Within rev-vdW-DF2//r2SCAN+rVV10, the reaction O-H* + O-Cu(dmap)* → (O)2Cu* + Hdmap (later ligand exchange; following O-H* + Cu(dmap)2 → O-Cu(dmap)* + Hdmap; the grafted Cu is bonded to one O of the surface; dmap = 1-dimethylamino-2-propoxo) on a-SiO₂ with 4.1 OH/nm² (1.45 nm² cell) (remark: r2SCAN+rVV10 missed its lab check on barriers; may be largely strain; one patch of a glass that a learned potential made) is found to have an Ea,fwd, largest local-minimum-to-saddle rise of 0.30 eV, a reverse reaction barrier relative to the adsorbed product state of 0.32 eV and an energetic span of the reaction path, desorption included (largest rise from any state to a later one) of 2.47 eV. A Zn atom (bonded to 4 O at 1.94 to 2.10 Å) in amorphous Ga-Zn oxide (Ga:Zn = 1:1) (defect-free, quenched sample 7) was studied in LAK on r2SCAN geometries (remark: such values missed their lab check; a learned potential made the glass), where its nuclear quadrupole coupling constant C_Q of ⁶⁷Zn equals 11.7 MHz. Within r2SCAN+rVV10, one B atom on free-standing monolayer h-BN with a four-atom hole (one N and its three neighbours) whose 6 rim atoms are replaced by O (at the transition state for passing through) (remark: the top is that of leaving the landing site, not of the opening itself; changing places with one of the sheet's atoms may be far easier) is found to have a highest harmonic normal-mode frequency of the guest with all host atoms fixed of 125 cm⁻¹, a harmonic vib. freq. of the guest (2nd highest, frozen host) of 112 cm⁻¹ and a harmonic wave number of the guest with the sheet clamped, 3rd highest mode, imaginary as negative of -100 cm⁻¹. Within HSE, In1 Lu2 Ni2 (Cmmm) (with the a axis shorter than b) (remark: not checked against measurements) is found to have a ballistic conductance per unit area across the (111) plane of 0.677 ×10¹⁵ S/m² and an orientation-averaged ballistic conductance per unit area of 0.569 ×10¹⁵ S/m². Within LAK ΔSCF on r2SCAN geometries, an In atom (with a share of the trapped electrons; neighbours O at 2.09, 2.14, 2.16 and 2.33 Å; nearest metal In at 2.95 Å; 2.38 Å from the defect) at an O vacancy holding one H (charge -1; as H on metal; the missing O was bonded to 3 In; nearest metals In at 1.8 Å, In at 2.1 Å, In at 2.4 Å, In at 3.4 Å and In at 3.6 Å) in amorphous In-Zn oxide (In:Zn = 5:1) (remark: not checked against measurements; a learned potential made the glass; it may ionize in a larger cell; metals trap two of the electrons, and in HSE06 such forms are almost never as stable as charge +1; without the cell's charged background, about 0.2 eV higher per unit of positive charge) is found to have a XPS chemical shift ΔEb of the In 3d level relative to its mean in the defect-free film of -0.09 eV. Within r2SCAN+rVV10 on rev-vdW-DF2 geometries, an ordered monolayer of the thiol C11H25NS (R-SH → RS* + ½ H2, R = 11-aminoundecyl) on (111) face of bare silver (5.56 molecules per nm², 2 per cell) (remark: not checked against measurements; without the metal adatoms that real thiolates bind) is found to have a reaction energy per molecule relative to the uncoated surface and gas-phase molecules (negative = favorable) of -1.79 eV. Within harmonic transition-state theory on RPBE//rev-vdW-DF2, Si₃H₈* dissociation into SiH₃SiHSiH₃* and H* on the Si-terminated (112) surface of tetragonal MoSi₂ with 6.5 preadsorbed Br atoms per nm² (1.24 nm² cell) (remark: the surface itself rearranges; the layer rearranges into a higher form than its reference, and a lower one may exist; the layer has a lower arrangement that the search missed) is found to have a log10 kb (s⁻¹ per site, unit coverages) at 300 °C of 2.1. Within RPBE//rev-vdW-DF2, H₂O* → OH* + H* on Ru(0001) precovered with 6.9 CH₃/nm² (1.02 nm² cell) (remark: not checked against measurements) is found to have a ΔrE for separately adsorbed species of -0.14 eV. An In atom (bonded to 5 O; 3.55 Å from the defect) at interstitial H (charge +1; as a hydroxyl; nearest metals Ga at 2.5 Å, In at 2.6 Å, In at 2.8 Å, In at 3.1 Å and In at 3.3 Å) in amorphous mixed oxide of indium, gallium and zinc in the atomic proportions 3:2:1 was studied in HSE06 on r2SCAN geometries (remark: such values missed their lab check, which had only other elements; a learned potential made the glass), where its indium-115 quadrupolar coupling C_Q equals -271 MHz. Within LAK on r2SCAN geometries, an In atom (with a share of the trapped electrons; neighbours O at 2.18, 2.25, 2.25, 2.37 and 2.42 Å; nearest metal Ga at 2.65 Å; 5.7 Å from the defect) at interstitial H (charge -1; as a hydroxyl; nearest metals Ga at 2.3 Å, Ga at 2.4 Å, In at 2.7 Å, In at 2.8 Å and In at 3.0 Å) in amorphous mixed oxide of indium, gallium and zinc in the atomic proportions 2:3:1 (remark: such values missed their lab check, which had only other elements; a learned potential made the glass; metals trap two of the electrons, and in HSE06 such forms are almost never as stable as charge +1; includes a lasting rearrangement of the glass) is found to have an indium-115 quadrupolar coupling C_Q of -234 MHz and a quadrupolar asymmetry of 0.42. Within r2SCAN + T-matrix, Ir on a lattice site (IrGe) in Ge (neutral, 1 unpaired electron) (remark: not checked against measurements; leaves out scattering by the defect's spin or reorientation) is found to have a lowest resonance frequency of phonon scattering from scattering phase shifts, sharp and broad resonances alike of 1.6 THz. Within GGA-PBEsol, the band of the Sn-O stretch of OH bonded to Sn (one mode per cell) at the reacting site after the step O-SnMe3* + H2O → O-SnMe2(OH)* + CH4 (earlier: SnMe4 binds at O-H and loses Me as CH4) on amorphous InGaZnO₄ with a surface OH density of 6.9 nm⁻² (1.2 nm² cell) (remark: not checked against measurements; one small patch, and a learned potential made the glass; another conformer than in r2SCAN+rVV10; the product may have lower forms) is found to have a per-cell infrared absorption intensity for light polarized normal to the surface of 0.1 km/mol. Within r²SCAN, a two-dimensional GeTe monolayer with the SnS-type lattice (relaxed from a polar start) (remark: not checked against measurements; another form is lower than the polar one) is found to have a valence band edge referenced to the upper vacuum level of -4.341 eV and an energy of the conduction band bottom with the top-side vacuum level set to zero of -3.304 eV. One CO2 molecule in BSG oxide with a 4:15 B-to-Si atomic ratio (simulation cell Si₃₀B₈O₇₂) (at one cell's bottleneck, in a ring of 6 Si, 2 B and 8 O atoms, centred 1.98 Å from the nearest atom of the undisturbed glass, closest contact C to O 2.32 Å) was studied in transition-state theory on r2SCAN+rVV10 (remark: not checked against measurements; the glass is a bond-switching model; uncertain by an order of magnitude or more; a real film may be far more permeable), where its log10(P in mol/m/s/Pa) for the given cell, dilute-gas regime, 200 °C equals -24.1, its log10(P in mol/m/s/Pa) for the given cell, dilute-gas regime, 400 °C equals -21.7 and its log10(P in mol/m/s/Pa) for the given cell, dilute-gas regime, 900 °C equals -19.0. Within a mean-field microkinetic model on r2SCAN+rVV10//rev-vdW-DF2 (worse than guessing on published processes), thermal ALD growth of Mo on the Mo(321) surface by alternating pulses of CpMo(η3-allyl)(CO)2 and O₂ (doses: 10 Pa for 2 s then 100 Pa for 10 s, with 5 s purges) (remark: this model missed its lab check; the growth of metal is probably false, as such processes give oxides; every site acts as a step edge in the model; the precursor already loosens a ligand as it lands; the model has no sink for the precursor's carbon, so any that stays limits growth; saturation is unsure, as dense layers rebuild the surface; self-limited growth) is found to have a net number of Mo atoms deposited per unit area per cycle at 400 °C of 3.0 atoms/nm². An O atom (bonded to 3 In and 1 Zn; 3.73 Å from the defect) at interstitial H (charge -1; as a hydroxyl; nearest metals In at 2.5 Å, In at 2.7 Å, In at 2.8 Å, In at 2.8 Å and In at 3.1 Å) in amorphous In-Zn-O with In:Zn = 1:1 was studied in HSE06 on r2SCAN geometries (remark: such values missed their lab check; a learned potential made the glass; it may ionize in a larger cell; metals trap two of the electrons, and in HSE06 such forms are almost never as stable as charge +1), where its ¹⁷O C_Q equals 2.54 MHz.